Within r²SCAN, CdSeO4·H2O (P2_1/c) is found to have a nearest-neighbour bond length d(H–O) of 0.99 Å, a nearest-neighbour bond length d(Se–O) of 1.63 Å and a nearest-neighbour bond length d(Cd–O) of 2.25 Å.

MnCuNa2Cl6 (P1) was studied in r2SCAN+U, where its nearest-neighbour bond length d(Cu–Cl) equals 2.31 Å, its nearest-neighbour bond length d(Mn–Cl) equals 2.42 Å and its nearest-neighbour bond length d(Na–Cl) equals 2.69 Å.

rhombohedral PbNb2O6 (R3m) was studied in r²SCAN, where its nearest-neighbour bond length d(Nb–O) equals 1.83 Å and its nearest-neighbour bond length d(Pb–O) equals 2.29 Å.

TlNaTeF6 (P-31c) was studied in r²SCAN, where its nearest-neighbour bond length d(Te–F) equals 2.08 Å, its nearest-neighbour bond length d(Na–F) equals 2.31 Å and its nearest-neighbour bond length d(Tl–F) equals 2.81 Å.

C14H14O5 (P-1) was studied in r2SCAN+rVV10, where its nearest-neighbour bond length d(C–H) equals 1.07 Å, its nearest-neighbour bond length d(C–O) equals 1.21 Å and its shortest C–C bond length equals 1.37 Å.

Within r2SCAN+U, K2FePuO6 (Fm-3m) is found to have a nearest-neighbour bond length d(Fe–O) of 2.02 Å, a nearest-neighbour bond length d(Pu–O) of 2.02 Å and a nearest-neighbour bond length d(K–O) of 2.85 Å.

Within r²SCAN, Ba2O2H2ICl (P3m1) is found to have a nearest-neighbour bond length d(O–H) of 0.97 Å, a nearest-neighbour bond length d(Ba–O) of 2.67 Å, a nearest-neighbour bond length d(H–Cl) of 3.03 Å and a nearest-neighbour bond length d(H–I) of 3.24 Å.

ZnLa3N (R-3c) was studied in r2SCAN+rVV10, where its nearest-neighbour bond length d(La–N) equals 2.57 Å and its nearest-neighbour bond length d(La–Zn) equals 3.05 Å.

ZrTlLiF6 (P-31c) was studied in r²SCAN, where its nearest-neighbour bond length d(Zr–F) equals 2.02 Å, its nearest-neighbour bond length d(Li–F) equals 2.04 Å and its nearest-neighbour bond length d(Tl–F) equals 2.81 Å.

Within r²SCAN, CuMgP2O7 (C2) is found to have a nearest-neighbour bond length d(P–O) of 1.49 Å, a nearest-neighbour bond length d(Mg–O) of 1.96 Å and a nearest-neighbour bond length d(Cu–O) of 2.00 Å.

TaMnO3F (P-1) was studied in r2SCAN+U, where its nearest-neighbour bond length d(Ta–O) equals 1.78 Å, its nearest-neighbour bond length d(Mn–O) equals 2.00 Å and its nearest-neighbour bond length d(Ta–F) equals 2.11 Å.

Within r2SCAN+U, SnMn2LiO6 (P1) is found to have a nearest-neighbour bond length d(Mn–O) of 1.85 Å, a nearest-neighbour bond length d(Sn–O) of 2.00 Å and a nearest-neighbour bond length d(Li–O) of 2.02 Å.